Computed values

Sn₅S₂Te₃ in Cm, monoclinic ((001) in-plane biaxial strain of +2%) was studied in LDA (remark: without LO-TO splitting), where its ω_max(Γ) equals 216 cm⁻¹.
Within GGA-PBEsol, MgSc2GeO6 in R3 (on the lattice of MgSc2SnO6) (remark: without LO-TO splitting) is found to have an ω_max(Γ) of 594 cm⁻¹.
Within r²SCAN+D3(BJ), F (elemental fluorine) in R3̄m, rhombohedral (pressurized to 4.5 GPa) (remark: without LO-TO splitting) is found to have an ω_max(Γ) of 1035 cm⁻¹.
Within SOGGA11, RbKNaP in P6₃mc, hexagonal (remark: doubtful: it relaxed to a cell whose proportions differ from the given one's by over 8%; without LO-TO splitting) is found to have an ω_max(Γ) of 182 cm⁻¹.
Within GGA-PBEsol, NbIr in P2/m (remark: without LO-TO splitting) is found to have an ω_max(Γ) of 210 cm⁻¹.
Pd4AuSn in C2/m was studied in SevenNet-0 (machine-learned potential) (remark: without LO-TO splitting), where its ω_max(Γ) equals 156 cm⁻¹.
Within HSE, Pb₄HgSe₂Te₃ in R3m, rhombohedral (remark: without LO-TO splitting) is found to have an ω_max(Γ) of 139 cm⁻¹.
Ag₂SnBr₆ in R3̄, rhombohedral (pressurized to 4 GPa) was studied in rVV10 (remark: without LO-TO splitting), where its ω_max(Γ) equals 199 cm⁻¹.
Within PET-OMat-S (machine-learned potential), MgZn3Sn4As8 in P1 (remark: without LO-TO splitting) is found to have an ω_max(Γ) of 289 cm⁻¹.
BaSrCa₂Zn in P4/mmm, tetragonal was studied in GGA-PBEsol (remark: without LO-TO splitting), where its ω_max(Γ) equals 200 cm⁻¹.
Within GGA-PBEsol, GaAlSb₂ in Pmc2₁, orthorhombic (remark: without LO-TO splitting) is found to have an ω_max(Γ) of 317 cm⁻¹.
NbFeAs in F-43m was studied in GGA-PBEsol (remark: without LO-TO splitting), where its ω_max(Γ) equals 290 cm⁻¹.